First-principles data

Within HSE06 + SOC, Bi2Se3 (space group C2/m) is found to have an undoped Seebeck coefficient at room temperature in the density-of-states scattering model of -853 μV K⁻¹, an undoped Seebeck coefficient at 600 K in the density-of-states scattering model of -470 μV K⁻¹ and an undoped Seebeck coefficient at 900 K in the density-of-states scattering model of -326 μV K⁻¹. Al5Sb3Te3 (space group Pmm2) was studied in HSE06 + SOC, where its undoped Seebeck coefficient at 900 K in the density-of-states scattering model equals -308 μV K⁻¹. BiRhSe (space group P2_13) was studied in HSE06 + SOC, where its undoped Seebeck coefficient at room temperature in the density-of-states scattering model equals 777 μV K⁻¹, its undoped Seebeck coefficient at 600 K in the density-of-states scattering model equals 378 μV K⁻¹ and its undoped Seebeck coefficient at 900 K in the density-of-states scattering model equals 234 μV K⁻¹. TaIrSi (space group Pnma) was studied in HSE06 + SOC, where its undoped Seebeck coefficient at room temperature in the density-of-states scattering model equals -9 μV K⁻¹, its undoped Seebeck coefficient at 600 K in the density-of-states scattering model equals -16 μV K⁻¹ and its undoped Seebeck coefficient at 900 K in the density-of-states scattering model equals -19 μV K⁻¹. Bi2MgO6 (space group P4_2/mnm) was studied in r2SCAN + SOC (remark: The undoped crystal's own electrons and holes change the coefficient by 10 μV/K or more up to 10¹⁹ per cm³ at 300 K, up to 10²⁰ at 600 K and up to 10²⁰ at 900 K, and the second set's often at heavier doping and lower temperature too. Those values, of which some even have their sign reversed, hang on the gap, and on giving electrons and holes the same relaxation time. r2SCAN usually makes a gap too narrow. HSE06 gives these bands a gap of 1.09 eV), where its undoped Seebeck coefficient at room temperature in the density-of-states scattering model equals -260 μV K⁻¹, its undoped Seebeck coefficient at 600 K in the density-of-states scattering model equals -157 μV K⁻¹ and its undoped Seebeck coefficient at 900 K in the density-of-states scattering model equals -123 μV K⁻¹. PdBr2 (space group C2/c) was studied in r2SCAN + SOC (remark: The undoped crystal's own electrons and holes change the coefficient by 10 μV/K or more up to 10¹⁸ per cm³ at 600 K and up to 10¹⁹ at 900 K, and the second set's often at heavier doping and lower temperature too. Those values, of which some even have their sign reversed, hang on the gap, and on giving electrons and holes the same relaxation time. r2SCAN usually makes a gap too narrow. HSE06 gives these bands a gap of 1.84 eV), where its undoped Seebeck coefficient at 600 K in the density-of-states scattering model equals -515 μV K⁻¹ and its undoped Seebeck coefficient at 900 K in the density-of-states scattering model equals -398 μV K⁻¹. Within HSE06 + SOC, MgHfN2 (space group I41/amd) is found to have an undoped Seebeck coefficient at 900 K in the density-of-states scattering model of -878 μV K⁻¹. Ca3Cu2Zn2As4 (space group P-3m1) was studied in HSE06 + SOC, where its undoped Seebeck coefficient at room temperature in the density-of-states scattering model equals 804 μV K⁻¹, its undoped Seebeck coefficient at 600 K in the density-of-states scattering model equals 462 μV K⁻¹ and its undoped Seebeck coefficient at 900 K in the density-of-states scattering model equals 337 μV K⁻¹. Sr2SnTe2S2 (space group P2_1/m) was studied in HSE06 + SOC, where its undoped Seebeck coefficient at 600 K in the density-of-states scattering model equals -240 μV K⁻¹ and its undoped Seebeck coefficient at 900 K in the density-of-states scattering model equals -228 μV K⁻¹. NiSi64 (space group P-43m) was studied in r2SCAN + SOC (remark: The undoped crystal's own electrons and holes change the coefficient by 10 μV/K or more up to 10¹⁸ per cm³ at 600 K and up to 10¹⁹ at 900 K, and the second set's often at heavier doping and lower temperature too. Those values, of which some even have their sign reversed, hang on the gap, and on giving electrons and holes the same relaxation time. HSE06 gives these bands a gap of 0.98 eV), where its undoped Seebeck coefficient at room temperature in the density-of-states scattering model equals -822 μV K⁻¹, its undoped Seebeck coefficient at 600 K in the density-of-states scattering model equals -393 μV K⁻¹ and its undoped Seebeck coefficient at 900 K in the density-of-states scattering model equals -263 μV K⁻¹. Within HSE06 + SOC, RhAsO4 (space group I4_1md) is found to have an undoped Seebeck coefficient at 900 K in the density-of-states scattering model of -834 μV K⁻¹. Yb4Mg4Fe3H22 (space group P-43m) was studied in r2SCAN + SOC (remark: The undoped crystal's own electrons and holes change the coefficient by 10 μV/K or more up to 10²¹ per cm³ at 300 K, up to 10²¹ at 600 K and up to 10²¹ at 900 K, and the second set's often at heavier doping and lower temperature too. Those values, of which some even have their sign reversed, hang on the gap, and on giving electrons and holes the same relaxation time. r2SCAN can close a real gap. HSE06 gives these bands a gap of 1.35 eV; The holes are so heavy that they may hop rather than move in bands, which the calculation assumes), where its undoped Seebeck coefficient at room temperature in the density-of-states scattering model equals -82 μV K⁻¹, its undoped Seebeck coefficient at 600 K in the density-of-states scattering model equals -77 μV K⁻¹ and its undoped Seebeck coefficient at 900 K in the density-of-states scattering model equals -86 μV K⁻¹.